Simulation summary

## layer of adsorbed CH on Si-terminated TiSi(210) (lattice parameters b < c < a), 0.97 nm² cell
RPBE//rev-vdW-DF2 results
remark: not checked against measurements
mean energy of formation per adsorbate from CH$_4$(g) and H$_2$(g) at 1.0 per nm²: 1.60 eV
mean energy of formation per adsorbate from CH$_4$(g) and H$_2$(g) at 4.1 per nm²: 1.66 eV
mean energy of formation per adsorbate from CH$_4$(g) and H$_2$(g) at 6.2 per nm²: 1.78 eV
mean energy of formation per adsorbate from CH$_4$(g) and H$_2$(g) at 8.2 per nm²: 1.87 eV
mean energy of formation per adsorbate from CH$_4$(g) and H$_2$(g) at 10.3 per nm²: 1.97 eV
mean energy of formation per adsorbate from CH$_4$(g) and H$_2$(g) at 12.3 per nm²: 2.10 eV

## NiAl in Pm-3m, free-standing 1.15 nm diameter [110] nanowire, 36 atoms per repeat, as Al18Ni18
PBEsol on rescaled r²SCAN geometries results
remark: functionals differ widely on its moments; its moments gain little, and may vanish with more k-points
maximum atomic magnetic moment: 0.00 μ_B

## CH$_3$NHCHCH$_2$/Rh(111) adsorption system
rev-vdW-DF2 results
ΔE$_{ZPE}$ upon adsorption: 0.06 eV
net Bader charge of the adsorbate: 0.10 e
ΔΦ upon adsorption (1 adsorbate per 1.01 nm²): -1.24 eV
largest harmonic frequency of the adsorbed species: 3313 cm⁻¹

## diamond cubic silicon in Fd-3m, $\mathrm{Te_{Si}}$–$\mathrm{V_{Si}}$, charge -1, spin 1/2, about Cs symmetry, nucleus: Si with 3 Si at 2.36 to 2.40 Å, with the most spin, mean of 2 alike
r²SCAN on HSE06 geometries results
integrated spin magnetization in the atom's Voronoi volume: 0.234 electrons

## gas-phase dissociative ionization e⁻ + GeEt2Cl2 → GeEt2Cl + Cl⁺ + 2 e⁻
B2GP-PLYP-D3(BJ)//ωB97X-D3(BJ) results
remark: not checked against measurements
0 K thermochemical threshold energy: 17.18 eV

## HfZrO$_4$ (HZO) in Pc, $\mathrm{V_{O}}$–$\mathrm{H_{i}}$, polar orthorhombic phase, Hf and Zr in alternate (001) planes, charge -1, at a 4-fold site of O, C1 symmetry, local vibrational mode: the 2nd highest of 2
RPBE at r²SCAN's lattice results
harmonic wavenumber: 1123 cm⁻¹

## gas-phase HOCO fragmentation yielding CO and OH, parent molecule: hydroxyformyl radical
B2GP-PLYP-D3(BJ)//ωB97X-D3(BJ) results
remark: not checked against measurements
0 K bond dissociation energy: 1.07 eV

## the gas-phase dissociation SI2 → SI + I
B2GP-PLYP-D3(BJ)//ωB97X-D3(BJ) results
remark: not checked against measurements
0 K bond dissociation energy: 1.55 eV

## B3 aluminum phosphide, $\mathrm{Ti_{i}}$ defect
r²SCAN results
minimum Ti–P interatomic distance in charge state +4: 2.34 angstrom
minimum Ti–Al interatomic distance in charge state +2: 2.56 angstrom
minimum Ti–Al interatomic distance in charge state +1: 2.55 angstrom

## adsorbed BBr + adsorbed H → adsorbed HBr + adsorbed B over Mo(321)
optB88-vdW//rev-vdW-DF2 results
remark: not checked against measurements
surface reaction energy ΔE, each adsorbate in its own cell: 1.74 eV

## Ta(C$_2$H$_4$)F$_4$(a) → TaF$_4$(a) + C$_2$H$_4$(a) at the Al-terminated Al$_3$Ta(110) surface
rev-vdW-DF2 results
remark: this method missed its lab check
forward activation barrier from the adsorbed reactant: 0.91 eV

## gaseous Mo(NtBu)2(NH2)2⁻, doublet, anion of: diamidobis(tert-butylimido)molybdenum
ωB97X-D3(BJ) results
ZPE: 8.213 eV

## polar orthorhombic (Pca21) HfO2 with Ti on 6.25% of the cation sites, (111) film at +1% biaxial strain, one quasi-random Hf30Ti2O64 cell, uniform polarization reversal through the tetragonal structure
r²SCAN+rVV10 results
remark: the tetragonal structure is distorted
mean displacement of the anion sublattice relative to the cation sublattice: 0.544 angstrom
Z* of an anion averaged over its travel: -1.94 e

## NiAs-type PtSb in P6$_3$/mmc, r2SCAN structure
LAK results
ρ₀λ product along a (constant mean free path approximation): 11.6 ×10⁻¹⁶ Ω m²
product of bulk resistivity and electron mean free path for current along c, with constant mean free path: 11.1 ×10⁻¹⁶ Ω m²
ρ·λ (constant-MFP model, with ρ taken as 3/Tr σ): 11.4 ×10⁻¹⁶ Ω m²

## wurtzite BeO in P63mc, N on O's site, charge -1, no free-carrier scattering, 1e20 defects/cm³
HSE06 (partly with r²SCAN force constants) + T-matrix and Boltzmann transport results
remark: the same calculation in r2SCAN missed its lab check on dopants that give free carriers; the change in the bonds probably reaches beyond the atoms calculated
average phonon-defect relaxation rate 1/τ at 3 THz, mass mismatch only: 0.0022 ns⁻¹
average phonon-defect relaxation rate 1/τ at 4 THz, mass mismatch only: 0.0071 ns⁻¹
average phonon-defect relaxation rate 1/τ at 6 THz, mass mismatch only: 0.038 ns⁻¹
average phonon-defect relaxation rate 1/τ at 8 THz, mass mismatch only: 0.13 ns⁻¹
average phonon-defect relaxation rate 1/τ at 12 THz, mass mismatch only: 1.2 ns⁻¹
average phonon-defect relaxation rate 1/τ at 16 THz, mass mismatch only: 1.8 ns⁻¹

## Re$_2$Al in I4/mmm, complex of one Re atom on an Al site and one Al vacancy
r²SCAN + transition-state theory with r²SCAN vibrations results
remark: this method missed its lab check on diffusion in compounds; uses lower magnetic states in which it wasn't relaxed; an unusually large prefactor, for which the harmonic approximation is untested
log10(D$_{defect}$,c / cm² s⁻¹) at 300 °C: -40.6

## initially clean amorphous InGaZnO$_4$ with 15.5 adsorbed H atoms per nm², 1.16 nm² cell
r²SCAN+rVV10 results
remark: a rebuilt layer, which a real surface needn't reach; electrons probably enter the slab's conduction band, so it's sensitive to the cell and method; from a provisional projection; one patch of a glass that a learned potential made
mean ICOHP for H-O pairs where the added H binds to 1 O: -9.25 eV
ICOBI-derived mean bond order of H–O bonds formed by added H having 1 O in the first coordination shell: 0.74

## adsorbed SiF$_2$CH$_3$ on tetragonal MoSi$_2$(112) (Si termination, 14.5 F/nm² preadsorbed), 1.24 nm² cell
rev-vdW-DF2 results
remark: the surface itself rearranges; the layer rearranges into a higher form than its reference, and a lower one may exist; an adsorbed state may be short-lived; the layer has a lower arrangement that the search missed; may include a further rebuilding of the surface
net Bader charge of the adsorbate: 0.24 e
work function change upon adsorption, ΔΦ: -0.25 eV
largest harmonic frequency of the adsorbed species: 3075 cm⁻¹

## anatase TiO2 with 1 Ba for Ti and 1 O vacancy in 8 formula units, lowest arrangement found, stress-free, space group Cm, the ideal anatase cell's axes a ≤ b, single domain at 0 K and fixed strain
r²SCAN+rVV10 with PBEsol's Born charges and ε∞ results
remark: this method missed its lab check; the anatase cell is probably only metastable; the anatase cell is partly reconstructed; functionals give different space groups; the cell is polar, so this may be a frozen ferroelectric's response
large-signal permittivity along a over ±1 MV/cm: 77.8
change in a-axis polarization from 0 to 1 MV/cm: 6.80 μC cm⁻²
stored energy density at 1 MV/cm along a: 2.38 J/cm³

## an O vacancy near the interface of HfO2/SiO2 on Si(110), 2.5 Å into the amorphous SiO2 from interface 1, the upper (110) face of Si against SiO2, at a site bonded to 2 Si
HSE06 results
remark: one site in one model; one charge is only metastable; not converged with the cell's size; this method missed its lab check
defect level (+2/+1) above E$_V$ of silicon: 1.33 eV
(+2/+1) charge transition level below the CBM of Si: -0.20 eV
(+2/+1) charge transition level above the VBM of amorphous SiO$_2$: 4.95 eV
separation between the amorphous SiO$_2$ conduction-band edge and the +2/+1 trap level, E$_C$ − E$_t$: 2.52 eV
(+2/+1) charge transition level above the VBM of amorphous HfO$_2$: 4.18 eV
separation between the amorphous HfO$_2$ conduction-band edge and the +2/+1 trap level, E$_C$ − E$_t$: 1.38 eV

## As-doped 4H-SiC (P6₃mc, 3.0×10²¹ cm⁻³, 6.25% of Si sites substituted), periodic array of neutral dopants, site beside 4 C (quasi-cubic), at the undoped r2SCAN lattice, site symmetry 3m, no spin-orbit coupling
TASK on r²SCAN geometries results
remark: not checked against measurements; another form is close in energy, and other methods may prefer it
ratio of free-electron concentration to dopant concentration: 1

## Pca2₁ HfO$_2$ with 6.25% Nd on cation sites, compensated by vacancies on 1.56% of O sites, (111) film at +2% biaxial strain, one quasi-random Hf30Nd2O63 cell, single domain, axis 1 the long one and 3 along the polarization as counted from fluorite
r²SCAN results
remark: not checked against measurements
elastic constant C$_{44}$: 80 GPa
elastic constant C$_{55}$: 48 GPa
elastic constant C$_{66}$: 95 GPa

## gaseous CoF4, name: cobalt tetrafluoride
B2GP-PLYP-D3(BJ)//ωB97X-D3(BJ) results
remark: not checked against measurements
IE_v: 15.10 eV
electron affinity (vertical): 5.12 eV
AEA: 5.53 eV
vertical detachment energy of the anion: 5.97 eV

## dissociation of adsorbed CCC to adsorbed C2 and C on the Si termination of IrSi(011) (cell with b < a < c)
harmonic transition-state theory on r²SCAN+rVV10//rev-vdW-DF2 results
remark: the same calculation in rev-vdW-DF2 missed its lab check on barriers
lg(k$_{fwd}$/s⁻¹) at 200 °C: -7.0
lg(k$_{fwd}$/s⁻¹) at 300 °C: -3.4
lg(k$_{fwd}$/s⁻¹) at 400 °C: -0.9
log10(k$_{rev}$/s⁻¹) at 300 °C, per site at unit coverages: 3.3